Within r2SCAN+rVV10, the band of the O-H stretch of OH bonded to Ge (one mode per cell) at the reacting site after the step Ge-O-H* + HfCl4 → Ge-O-HfCl3* + HCl (earlier: GeCl4 binds at O-H and loses Cl as HCl, then H2O replaces the grafted group's Cl with OH, releasing HCl (three times)) on α-cristobalite SiO₂(101) with a single-silanol density of 4.9 nm⁻² (A_cell = 1.6 nm²) (remark: the product may have lower forms) is found to have a mean length of the stretching bonds of 0.966 Å and a Cartesian force constant between the bond's two atoms (along the bond) of 48.8 eV/Å². Within RPBE//rev-vdW-DF2, CH₃ adsorbed on Ir(211) precovered with 1.6 hfac per nm² (1.82 nm² cell, hfac: hexafluoroacetylacetonate) (remark: the same calculation in rev-vdW-DF2 missed its lab check on clean surfaces; the clean surface's cell may differ in width) is found to have a change in adsorption energy from the clean surface (positive if weaker) of 0.01 eV. An H atom (neighbours Ga at 1.52 Å (which has 4 O); nearest O at 2.35 and 2.52 Å) at an O vacancy with one H 2.5 Å away (charge 0; as H on metal; the missing O was bonded to 3 Ga; the metals nearest to the vacant site are Ga at 1.8 Å, Ga at 1.8 Å, Ga at 2.5 Å, Ga at 3.1 Å and Ga at 3.4 Å) in Ga₂O₃ (amorphous) was studied in r2SCAN meta-GGA (remark: not checked against measurements; a learned potential made the glass; this form is never the stable one in HSE06), where its isotropic ¹H hyperfine coupling equals 32.3 MHz, its principal ¹H hyperfine value (smallest in size) equals 30.1 MHz, its principal ¹H hyperfine value (middle in size) equals 31.0 MHz and its principal ¹H hyperfine value (largest in size) equals 35.8 MHz. Within r2SCAN+rVV10, one Ar atom on free-standing monolayer 1H-MoS2 with a hole of one ring (three Mo and three S columns) (physisorbed) is found to have a size of the largest atomic moment that opposes the main one (in its PAW sphere) of 0.37 μB and a size of the largest atomic moment (in its PAW sphere) of 0.38 μB. Within HSE06-D3(BJ)//r2SCAN+rVV10, the ligand transfer F* + SiHCl(CH3)2 → H* + SiFCl(CH3)2, which hands H to a top Al atom (originally bonded to 6 F) on alpha-AlF₃ (011̄2), 6-fold coordinated site (A = 1.92 nm² per surface cell) (remark: r2SCAN+rVV10 missed its lab check on barriers; a higher saddle may lie on the way; a lower path may exist; the barrier may be largely the molecule's release from another site) is found to have an activation barrier (from the adsorbed state) of 1.01 eV, a transition-state energy (relative to the separated reactants) of -0.03 eV, a reverse barrier (from the adsorbed products) of 0.87 eV and an overall barrier (largest rise from any state to a later one, desorption included) of 1.53 eV. Within optB88-vdW//rev-vdW-DF2, the elementary step Al(CH₃)₂Cl* → Al(CH₃)Cl* + CH₃* over the Al/Rh termination of RhAl(110) after deposition of 15.8 Al atoms per nm² (lateral cell area: 1.01 nm²) (remark: the same calculation in rev-vdW-DF2 missed its lab check on clean surfaces' barriers; the surface itself rearranges) is found to have an activation barrier from the adsorbed reactant of 0.02 eV, an energy of the transition state relative to the gas-phase reactant of -1.39 eV and an energy of the transition state less that on the clean surface, both relative to the gas of 0.17 eV. Within r2SCAN meta-GGA, P on N's site next to P on N's site in wurtzite GaN [P63mc] (charge 0, Cs symmetry, local vibrational mode: the 4th highest of 4, in a phonon gap) is found to have a share of the mode's kinetic energy (on the defect's P) of 0.42, a share of the mode's kinetic energy (on a nearby P) of 0.30, a share of the mode's kinetic energy (on a Ga 2.19 Å from the defect's P, the higher in share of 2 such) of 0.13, a share of the mode's kinetic energy (on a Ga 2.19 Å from the defect's P, the lower in share of 2 such) of 0.06, a share of the mode's kinetic energy (on a nearby Ga) of 0.06 and an angle of the motion from the c axis (for the defect's P) of 88 degrees. the reactant complex of the gas-phase ligand exchange Zr(N(CH3)2)4 + Zn(C2H5)2 → Zr(N(CH3)2)3(C2H5) + Zn(N(CH3)2)(C2H5) (multiplicity: singlet) was studied in ωB97X-D3(BJ), where its Zn-N distance (bond that the reaction forms) equals 2.31 Å and its Zn-N Mayer bond order (bond that the reaction forms) equals 0.20. Within r2SCAN molecular dynamics, the recoil ejection of AlF2 from the surface of rearranged form of amorphous Al2O3 with F (kick along the outward normal to the group AlF2 as a whole with ligands that it shared with its neighbours, which has 4 Al-O and 2 F-Al bonds to the surface and whose Al lies 2.99 Å below the highest atom, 1.11 nm² cell at 0 K, one trajectory after a recoil of 22.45 eV) (remark: a learned potential made the glass) is found to have a gain in potential energy (at 6.69 fs) of 2.02 eV, a gain in potential energy (at 13.68 fs) of 4.96 eV, a gain in potential energy (at 20.86 fs) of 6.76 eV, a gain in potential energy (at 29.38 fs) of 8.05 eV, a gain in potential energy (at 37.49 fs) of 9.06 eV and a gain in potential energy (at 47.6 fs) of 10.02 eV. gaseous Zr(NHMe)(NMe2)3 (name: tris(dimethylamido)(methylamido)zirconium) was studied in ωB97M-V//ωB97X-D3(BJ) (remark: the ion is at best metastable), where its Zr 4d share of the extra electron's orbital in the relaxed anion equals 64 %, its Zr 5s share of the extra electron's orbital in the relaxed anion equals 20 %, its N 2p share of the extra electron's orbital in the relaxed anion equals 4 %, its share of the extra electron's orbital in the relaxed anion that lies outside the free atoms' occupied shells equals 6 % and its root-mean-square radius of the extra electron's orbital in the relaxed anion equals 2.2 Å. the reaction NiO(tmeda)* → Ni(tmeda)* + O* on Ni(111) (tmeda: tetramethylethylenediamine) was studied in optB88-vdW//rev-vdW-DF2 (remark: the same calculation in rev-vdW-DF2 missed its lab check; the saddle has no imaginary mode on a rigid slab), where its activation barrier from the adsorbed reactant equals 0.05 eV. gaseous TeO3 (name: tellurium trioxide) was studied in binary-encounter-Bethe (BEB) theory on G0W0 levels//ωB97X-D3(BJ) (remark: this method missed its lab check), where its peak total electron-impact ionization cross section equals 8.40 Å².